Computed values

ScIn(BO3)2 in R-3, holes; r2SCAN with spin–orbit coupling; 300 K Seebeck coefficient when doped to 1e+18 carriers per cubic centimeter 681 uV/K; 300 K Seebeck coefficient when doped to 1e+19 carriers per cubic centimeter 483 uV/K; 300 K Seebeck coefficient when doped to 1e+20 carriers per cubic centimeter 288 uV/K; 300 K Seebeck coefficient when doped to 1e+21 carriers per cubic centimeter 119 uV/K
MgSb2Se4 in C2/m; r2SCAN+rVV10; atomic volume 28 Å^3/atom
Ti2ZrO6 in Cm, hole carriers; HSE06 with spin–orbit coupling; 600 K Seebeck coefficient when doped to 1e+18 carriers per cubic centimeter 837 uV/K; 600 K Seebeck coefficient when doped to 1e+19 carriers per cubic centimeter 638 uV/K; 600 K Seebeck coefficient when doped to 1e+20 carriers per cubic centimeter 441 uV/K; 600 K Seebeck coefficient when doped to 1e+21 carriers per cubic centimeter 245 uV/K
ZrF4 in P2_1/c, T = 600 K; r2SCAN; size of cubic forces relative to harmonic forces in per cent for classical thermal motion 21; % of heat-carrying phonon scattering from 4ph processes 11; wave-like tunneling share of κ_L in percent 32
Nb3ZrO6 in R-3; r2SCAN; static dielectric constant 14
ZrPtSn in F-43m; r2SCAN; mean on-site interatomic force constant (IFC) for Zr 191 N/m; mean on-site interatomic force constant (IFC) for Pt 184 N/m; mean on-site interatomic force constant (IFC) for Sn 163 N/m
InMgCuTe3 in Cm, T = 300 K; r2SCAN+rVV10; upper cut-off frequency enclosing 50% of the integrated spectral thermal conductivity κ(ω) 30 1/cm; upper cut-off frequency enclosing 90% of the integrated spectral thermal conductivity κ(ω) 62 1/cm
InAuS2 in Ibam; r2SCAN+rVV10 and r2SCAN; mean longitudinal optical phonon energy 28 meV
CuFe2O10P2 in P2_1/c; r2SCAN+U; atomic volume 11 Å^3/atom
MnPO4 in C2/c; r2SCAN+U and HSE06; ion-clamped dielectric constant 3.57; lattice contribution to the permittivity ε_latt 5.11; refractive index n 1.89; refractive index anisotropy (Δn) 0.203; sub-bandgap reflectance 0.095; electronic polarizability 7.29 Å³ per formula unit [experiment: MnPO4 (purpurite, Pnma): refractive index = 1.92 (single crystal, at 589 nm, greatest principal value), size of the birefringence = 0.07 (at 589 nm)]
Cu3MnSe4 in I-42m, at 300 K; r2SCAN (remark: metallic, and in good metals electrons carry most of the heat; the lattice part leaves out scattering by electrons, so may be too high); lattice contribution to the thermal conductivity 3.9 W/(m·K); lattice thermal conductivity without isotope scattering 4.0 W/(m·K); lattice contribution to the thermal conductivity with 100 nm grains 2.3 W/(m·K); lattice thermal diffusivity 2.1 mm²/s; volumetric heat capacity at constant volume 1.88 MJ/(m³ K); mode-heat-capacity-weighted average anharmonic linewidth as a percentage of frequency 3.1
W2ZrO8 in C2/m; r2SCAN+rVV10; first moment of the normalized zirconium partial phonon density of states 216 1/cm; first moment of the normalized tungsten partial phonon density of states 202 1/cm; first moment of the normalized oxygen partial phonon density of states 456 1/cm
PtBaO3 in P6_3mc, T = 600 K; r2SCAN; lattice contribution to the thermal conductivity 4.8 W/(m·K); lattice thermal conductivity without isotope scattering 4.9 W/(m·K); lattice contribution to the thermal conductivity with 100 nm grains 4.3 W/(m·K); lattice thermal diffusivity 1.9 mm²/s; volumetric heat capacity at constant volume 2.48 MJ/(m³ K); mode-heat-capacity-weighted average anharmonic linewidth as a percentage of frequency 3.3
BaP10 in Cmc2_1; r2SCAN; rms displacement of Ba along the a axis at 298 K 0.152 angstrom; b-axis RMS displacement of Ba at 298 K 0.122 angstrom; u_rms of Ba along c at 298 K 0.144 angstrom; rms displacement of P along the a axis at 298 K 0.099 angstrom; b-axis RMS displacement of P at 298 K 0.121 angstrom; u_rms of P along c at 298 K 0.106 angstrom
Pd7P3 in R-3; r2SCAN; distance between the nearest palladium and phosphorus atoms 2.30 angstrom
pseudowollastonite-type SrGeO3 in C2/c, electrons; HSE06 with spin–orbit coupling; 300 K Seebeck coefficient when doped to 1e+18 carriers per cubic centimeter -389 uV/K; 300 K Seebeck coefficient when doped to 1e+19 carriers per cubic centimeter -200 uV/K; 300 K Seebeck coefficient when doped to 1e+20 carriers per cubic centimeter -62 uV/K
V4SrO9 in P4/n, T = 300 K; r2SCAN+U; lattice contribution to the thermal conductivity 7.1 W/(m·K); lattice thermal conductivity without isotope scattering 7.1 W/(m·K); lattice contribution to the thermal conductivity with 100 nm grains 4.4 W/(m·K); lattice thermal diffusivity 3.1 mm²/s; volumetric heat capacity at constant volume 2.29 MJ/(m³ K); mode-heat-capacity-weighted average anharmonic linewidth as a percentage of frequency 1.3
V2Pd3S8 in P-3m1; r2SCAN+rVV10; first moment of the normalized palladium partial phonon density of states 135 1/cm; first moment of the normalized vanadium partial phonon density of states 320 1/cm; first moment of the normalized sulfur partial phonon density of states 264 1/cm
FeCuBaF7 in Cc, T = 300 K; r2SCAN+U; κ_lat (a axis) 1.5 W/(m·K); phonon thermal conductivity along b 1.4 W/(m·K); lattice thermal conductivity along the c axis 1.3 W/(m·K)
CaB2S4 in Cccm, T = 300 K; r2SCAN; median mean free path of heat-carrying phonons 21 nm; median group speed of heat-conducting phonon modes 3.7 km s⁻¹; median τ_ph (heat carriers) 5.6 ps
K2Co(HPO3)2·2H2O in C2/m; r2SCAN+U; mass-specific isochoric heat capacity at 298 K 0.826 kJ/(kg K)
V4CrNiO12 in P1; r2SCAN+U; mean on-site interatomic force constant (IFC) for Ni 159 N/m; mean on-site interatomic force constant (IFC) for Cr 288 N/m; mean on-site interatomic force constant (IFC) for V 672 N/m; mean on-site interatomic force constant (IFC) for O 239 N/m
Al2SbP in P-4m2, at 300 K; r2SCAN+rVV10; size of cubic forces relative to harmonic forces in per cent for classical thermal motion 17; % of heat-carrying phonon scattering from 4ph processes 12; wave-like tunneling share of κ_L in percent 0.00
La(H2PO2)3·H2O in P-1; r2SCAN and r2SCAN+rVV10; ion-clamped dielectric constant 2.68; lattice contribution to the permittivity ε_latt 3.26; refractive index n 1.64; refractive index anisotropy (Δn) 0.034; sub-bandgap reflectance 0.058; electronic polarizability 18.6 Å³ per formula unit